Calculated properties

When Ba3TiGe2O9 (space group C2/c) is calculated with r2SCAN+rVV10, the calculated band gap is 4.37 eV. When ThLa3As4 (space group No. 221) is calculated with DFT-r2SCAN, the calculated band gap is 0.00 eV. When cubic Na3PSe4 (space group No. 217) is calculated with GW (G0W0@r2SCAN), the calculated band gap is 2.83 eV. When SmLiSiO4 (space group No. 82) is calculated with DFT-r2SCAN (remark: 4f levels left out), the calculated band gap is 5.33 eV. When SiPCl (space group No. 160) is calculated with DFT-HSE06, the calculated band gap is 3.10 eV. When Bi3TlO4I2 (space group No. 38) is calculated with DFT-HSE06, the calculated band gap is 2.36 eV. We ran DFT-HSE06 on brannerite-type V2MgO6 and found that its calculated band gap is 4.05 eV. We ran DFT-r2SCAN on CuLi2Sb (space group No. 216) and found that its calculated band gap is 0.74 eV. We ran DFT-HSE06 on K2PdF6 (space group P-3m1) and found that its calculated band gap is 4.39 eV. We ran DFT-r2SCAN on NiCoNa2Ge2 (space group No. 115) and found that its calculated band gap is 0.00 eV. When SnCd2Rb2Sb (space group No. 99) is calculated with DFT-r2SCAN, the calculated band gap is 0.00 eV. When chalcopyrite GaCuTe2 (space group No. 122) is calculated with DFT-HSE06, the calculated band gap is 1.38 eV. As measured, it has a band gap of 1.24 eV (chalcopyrite). We ran DFT-HSE06 on Rb2NaY(BO3)2 (space group P-3m1) and found that its calculated band gap is 5.41 eV. When Bi4Li2Na2K (space group No. 8) is calculated with r2SCAN+rVV10, the calculated band gap is 0.00 eV. When TlSrAs (space group No. 62) is calculated with DFT-HSE06, the calculated band gap is 0.59 eV. We ran DFT-HSE06 on CsBaIrH6 (space group P63mc) and found that its calculated band gap is 4.47 eV. When pyrochlore WO3 is calculated with DFT-HSE06, the calculated band gap is 3.90 eV. Measurements on WO3 (phase not stated) find a band gap of 2.8 eV (orthorhombic). We ran DD-r2SCANH with spin-orbit coupling on ZnCsP (space group No. 129) and found that its calculated band gap is 0.93 eV. We ran DFT-HSE06 on stannite SnCdCu2Se4 (space group No. 121) and found that its calculated band gap is 0.63 eV. In experiments on it, the band gap is 0.94 eV (stannite, direct). We ran DFT-HSE06 on Pb2ZnF6 (space group I4/mmm) and found that its calculated band gap is 5.59 eV. When SrBaNH (space group No. 160) is calculated with DD-r2SCANH with spin-orbit coupling, the calculated band gap is 2.96 eV. We ran DFT-HSE06 on AlO2H (space group No. 160) and found that its calculated band gap is 7.88 eV. When CsZnAs (space group Cmce) is calculated with DD-RSH-CAM with spin-orbit coupling, the calculated band gap is 1.67 eV. When Sc6PtBr10 (space group No. 2) is calculated with DFT-HSE06, the calculated band gap is 1.28 eV.